Q: What does mBEEF give for the Cu-Pd-Au compound CuPdAu₁₀ (C2/m) (remark: doubtful: it includes the strain energy of another functional's geometry)?
A: The mixing enthalpy with respect to Cmmm PdAu₅ and Cmmm CuAu₅ is 5.662 meV atom⁻¹.